Formula, Case, Theory, Remark, "Adsorption energy, negative when adsorption is favourable [eV]"
"AlCl3/amorphous SiO2 adsorption system, dried surface with strained, exposed silicon and 1.4 free OH per nm²", "non-dissociative adsorption, θ = 0.69 nm⁻²", r²SCAN+rVV10, "this method missed its lab check; one small patch, and a learned potential made the glass; counts from the monomer, though the vapour can be largely dimers; the surface is metastable, as it has a lower form; at best metastable, as a reacted form is lower in r2SCAN+rVV10", -1.60